{"compound": "wurtzite ZnO(10-10) face after fluorination to 11.9 F atoms per nm²", "system": "surface Zn atom (bonded to O and F, and to C of the adsorbate; 0.1 Å below the adsorbate-free surface's top heavy atom) beside reacted InMe3 (split into C2H6In (on F and O) and CH3 (on Zn)), coverage 0.75 per nm²", "method": "PBEsol ΔSCF on r2SCAN+rVV10 geometries", "remark": "its lab check passed, but had no case like this; the surface is metastable, as it has a lower form; other products may be lower", "Zn 2p3/2 relative binding energy (substrate line set to zero) [eV]": 0.65}